First-principles data

r2SCAN run on Li2ICl (P4/mmm, No. 123) (remark: doubtful: the cell and its end members may not have kept one structure) finished: mixing energy relative to LiCl and LiI in the Fm-3m structure = 83.97 meV per atom